Simulation summary

HSE06 gives the (10-1) C6H12N2O6P2Zn2 surface [P21/c, no. 14] (top layer H, then half a plane of C, N and OH, from the bulk band edges) a CBM depth below vacuum of 0.1 eV.
HSE06 predicts that the (010) surface of ZnSe2O5 [C2/c] (ending in 2 O over ZnO, from the bulk band edges) has a CBM depth below vacuum of 3.5 eV.
HSE06 predicts that the (10-10) face of aluminum rhodium oxide AlRhO3 [P63/mmc, no. 194] (top layer AlO2, then Rh2O2, from the bulk band edges) has a CBM depth below vacuum of 2.6 eV.
r2SCAN+U predicts that the (10-1) RbVF4·2H2O surface [C2/c, no. 15] (top layer H, then FHO, from the bulk band edges) has a CBM depth below vacuum of 2.6 eV.
r2SCAN gives the (10-14) α-B surface (top layer B, then B, from the bulk band edges) a CBM depth below vacuum of 3.7 eV.
HSE06 predicts that the (100) face of bismuth indium sulfide BiInS [C2/m, no. 12] (top layer S, then Bi, from the bulk band edges) has a CBM depth below vacuum of 4.0 eV.
r2SCAN+U gives the (10-17) surface of MnHfO3 [R-3] (ending in O over Mn, O and HfO, from the bulk band edges) a CBM depth below vacuum of 2.0 eV.
r2SCAN predicts that the (101) surface of BaCaV2O7 [Pnma] (ending in 2 O over Ca, from the bulk band edges) has a CBM depth below vacuum of 3.6 eV.
HSE06 gives the (101) surface of HfSiO4 [I41/amd] (ending in Hf over 2 O, from the bulk band edges) a CBM depth below vacuum of 0.0 eV.
r2SCAN predicts that the (101) Cu1 La1 O1 S1 surface [P4/nmm, no. 129] (top layer S, then CuO, from the bulk band edges) has a CBM depth below vacuum of 2.5 eV.
r2SCAN gives the (101) surface of CuGaAl4Se8 [P-42m] (ending in 2 Se over 2 Al, from the bulk band edges) a CBM depth below vacuum of 4.2 eV.
HSE06 predicts that the (110) face of barium niobium oxide BaNb8O14 [Pbam, no. 55] (top layer Ba2O2, then Nb, from the bulk band edges) has a CBM depth below vacuum of 2.4 eV.
r2SCAN+U gives the (11-2) face of magnesium chromium oxide MgCr3O9 [Cc, no. 9] (top layer O, then O, half a plane of O and CrO, from the bulk band edges) a CBM depth below vacuum of 6.5 eV.
HSE06 gives the (11-2) face of indium selenide InSe2 [C2/m, no. 12] (top layer 2 Se, then In, from the bulk band edges) a CBM depth below vacuum of 5.1 eV.
r2SCAN predicts that the (011) H3 K1 O8 S2 surface [P21/c, no. 14] (top layer 2 O, then H, from the bulk band edges) has a CBM depth below vacuum of 1.4 eV.
r2SCAN predicts that the (0001) face of calcium copper sulfide CaCu2S2 [P-3m1, no. 164] (top layer Cu, then S, from the bulk band edges) has a CBM depth below vacuum of 3.1 eV.
r2SCAN+rVV10 predicts that the (110) I2 Te2 Th1 surface [C2/m, no. 12] (top layer I, then Te, from the bulk band edges) has a CBM depth below vacuum of 5.1 eV.
r2SCAN+U gives the (001) surface of CuFeO(PO4) [Pnma] (ending in 2 O over Fe, from the bulk band edges) a CBM depth below vacuum of 4.9 eV.
HSE06 gives the (110) chalcopyrite CdSnP2 surface [I-42d, no. 122] (top layer CdSnP2, then CdSnP2, from the bulk band edges) a CBM depth below vacuum of 4.3 eV. Experiment gives CdSnP2 (chalcopyrite, I-42d) an electron affinity of 4.41 eV.
r2SCAN predicts that the (100) face of indium aluminum nitride In2AlN3 [Cmc21, no. 36] (top layer In, then N, from the bulk band edges) has a CBM depth below vacuum of 4.1 eV.
r2SCAN predicts that the (001) face of strontium yttrium tantalum oxide Sr2YTaO6 [P21/c, no. 14] (top layer 2 O, then YTa, from the bulk band edges) has a CBM depth below vacuum of 1.5 eV.
r2SCAN predicts that the (0001) B2 Ba1 F2 O6 Zn3 surface [P-3, no. 147] (top layer Zn, then BO3, from the bulk band edges) has a CBM depth below vacuum of 1.8 eV.
r2SCAN+rVV10 predicts that the (100) face of cesium zinc chloride Cs2ZnCl4 [Pnma, no. 62] (top layer Cl, then Cs, from the bulk band edges) has a CBM depth below vacuum of 1.1 eV.
HSE06 predicts that the (110) Sr2ZnGe2O7 melilite surface (top layer GeO, then 2 O, from the bulk band edges) has a CBM depth below vacuum of 2.6 eV.
HSE06 gives the (010) face of barium gallium selenide BaGa4Se7 [Pc, no. 7] (top layer half a plane of Se, then BaGaSe, from the bulk band edges) a CBM depth below vacuum of 3.2 eV.
HSE06 predicts that the (001) stannite Cu2ZnSnS4 surface (top layer half a plane of Cu, then 2 S, from the bulk band edges) has a CBM depth below vacuum of 4.2 eV.
r2SCAN gives the (20-1) monoclinic GaAlO3 surface [C2/m, no. 12] (top layer half a plane of Al, then 2 O, from the bulk band edges) a CBM depth below vacuum of 3.7 eV.
r2SCAN predicts that the (001) face of zinc tin oxide ZnSn2O5 [Cmcm, no. 63] (top layer O, then SnO, from the bulk band edges) has a CBM depth below vacuum of 5.1 eV.
HSE06 predicts that the (10-10) face of lithium tantalum niobium oxide Li8TaNb7O24 [R3, no. 146] (top layer 4 O, then Li4Nb4O4, from the bulk band edges) has a CBM depth below vacuum of 3.4 eV.
HSE06 gives the (110) face of magnesium cadmium zinc sulfide Mg2CdZnS4 [I-42m, no. 121] (top layer S, then 2 Mg, from the bulk band edges) a CBM depth below vacuum of 3.3 eV.
HSE06 gives the (001) face of zinc gallium aluminum oxide ZnGaAlO4 [Imma, no. 74] (top layer half a plane of Zn, then 2 O, from the bulk band edges) a CBM depth below vacuum of 2.2 eV.
r2SCAN+U+rVV10 predicts that the (110) surface of NH4CoPO4·H2O [Pmn21] (ending in H over half a plane of H, O and O, from the bulk band edges) has a CBM depth below vacuum of 1.9 eV.